Calculated properties

HSE06 hybrid DFT run on Co₃Hf₂Ge, (10-10)-oriented film, ≈9-Å-thick layer with the outermost Co substituted by Mn, indices in the ordered crystal's lattice basis finished: density of states within about 0.2 eV of the Fermi level = 0.300 states/eV per atom, spin polarisation near the Fermi level = 3.71 %, largest spin moment on one atom = 4.178 μB
r2SCAN meta-GGA run on La₇Sr (space group Immm) finished: density of states within about 0.2 eV of the Fermi level = 1.551 states/eV per atom
DFT-LDA run on Ca3Mg2Ga4 (space group C2/m), (110) surface, 12.4 Å film finished: density of states within about 0.2 eV of the Fermi level = 0.679 states/eV per atom
HSE06 hybrid DFT run on InPdPt (space group C2/m), (010) face, d_slab = 6.2 Å finished: density of states within about 0.2 eV of the Fermi level = 0.365 states/eV per atom
r2SCAN meta-GGA run on InNbS₂, (11-20)-oriented film, ~8 Å thick, outermost Nb replaced by V finished: density of states within about 0.2 eV of the Fermi level = 0.360 states/eV per atom, spin polarisation near the Fermi level = 48.90 %, largest spin moment on one atom = 1.620 μB
rMS-RPBEl run on TiIrCuAl (space group F-43m), (110) surface, 10.7 Å film finished: density of states within about 0.2 eV of the Fermi level = 0.636 states/eV per atom
r2SCAN meta-GGA run on PtCaBa (space group P4/nmm), (100) face, d_slab = 9.4 Å finished: density of states within about 0.2 eV of the Fermi level = 0.491 states/eV per atom
DFT (PBEsol) run on Cu₃FeZr₄ (space group P4/mmm) finished: density of states within about 0.2 eV of the Fermi level = 1.095 states/eV per atom, spin polarisation near the Fermi level = 6.85 %, shear modulus (Hill average) = 31.06 GPa, Young's modulus (Hill average) = 86.55 GPa, elastic constant C11 = 164.7 GPa, elastic constant C12 = 116.7 GPa
DFT-LDA run on RhPtGe (space group F-43m), (110) surface, 8.1 Å film finished: density of states within about 0.2 eV of the Fermi level = 0.513 states/eV per atom
BLYP run on β-ZrSi, (100) face, d_slab = 5.6 Å finished: density of states within about 0.2 eV of the Fermi level = 0.784 states/eV per atom
DFT (PBEsol) run on Al₂La₂Se (space group R-3m), (10-11) face, d_slab = 14.9 Å finished: density of states within about 0.2 eV of the Fermi level = 0.486 states/eV per atom
DFT (PBEsol) run on Ti4Mo3 (space group Cm), (010) surface, 6.3 Å film finished: density of states within about 0.2 eV of the Fermi level = 1.522 states/eV per atom
DFT (PBEsol) run on Ni₅Co (space group P-6m2), (11-20) face, d_slab = 6.1 Å finished: density of states within about 0.2 eV of the Fermi level = 1.587 states/eV per atom, spin polarisation near the Fermi level = -79.19 %, largest spin moment on one atom = 1.967 μB
DFT (PBEsol) run on Au₃Sb₂, (0001)-oriented film, roughly 8 angstroms thick finished: density of states within about 0.2 eV of the Fermi level = 0.445 states/eV per atom
r2SCAN meta-GGA run on ZnCoIr₂ (space group R3m), (11-20) face, d_slab = 5.4 Å finished: density of states within about 0.2 eV of the Fermi level = 0.823 states/eV per atom, spin polarisation near the Fermi level = -28.12 %, largest spin moment on one atom = 2.190 μB
optB88-vdW run on SnAg₄Pd (space group C2/m), (010) face, d_slab = 6.4 Å finished: density of states within about 0.2 eV of the Fermi level = 0.354 states/eV per atom
DFT (PBEsol) run on Ni₂Pd (space group Immm), (100) face, d_slab = 6.5 Å finished: density of states within about 0.2 eV of the Fermi level = 1.805 states/eV per atom, spin polarisation near the Fermi level = -75.87 %, largest spin moment on one atom = 0.809 μB
DFT (PBEsol) run on Sb₅Se₈ (space group F-43m), (001) face, d_slab = 11.7 Å finished: density of states within about 0.2 eV of the Fermi level = 0.339 states/eV per atom
DFT (PBEsol) run on Y3C (space group R-3m) finished: density of states within about 0.2 eV of the Fermi level = 1.073 states/eV per atom, mean Fermi velocity = 1.930 10⁵ m/s
HSE06 hybrid DFT run on Y5RuAg4 (space group P4/mmm), (110) surface, 9.9 Å film finished: density of states within about 0.2 eV of the Fermi level = 0.671 states/eV per atom
r2SCAN+D3(BJ) run on CdI2-type HfTe₂, two-dimensional crystal, thickness of 3 layers finished: density of states within about 0.2 eV of the Fermi level = 0.160 states/eV per atom
r2SCAN meta-GGA run on Mg3Y3Pt2Al (space group P-62m), (10-10) surface, 6.4 Å film (remark: doubtful) finished: density of states within about 0.2 eV of the Fermi level = 0.681 states/eV per atom
HSE12 run on RuTa₂N₃ (space group P-62m), (10-10) face, d_slab = 17.7 Å finished: density of states within about 0.2 eV of the Fermi level = 0.251 states/eV per atom
r2SCAN meta-GGA run on Rh₆Ti₂B (space group Fm-3m), (111) face, d_slab = 4.5 Å finished: density of states within about 0.2 eV of the Fermi level = 1.262 states/eV per atom